First-principles data

When C/TiSi(210) (Si–Ti-terminated surface) (axes b < c < a, 1.0 C atoms/nm², most stable site) is calculated with rev-vdW-DF2, the C vib. freq. (fixed host, min. of 3 modes) is 292 cm⁻¹, the C local vibrational mode (LVM) frequency, middle of three, host frozen is 518 cm⁻¹ and the C vib. freq. (fixed host, max. of 3 modes) is 828 cm⁻¹.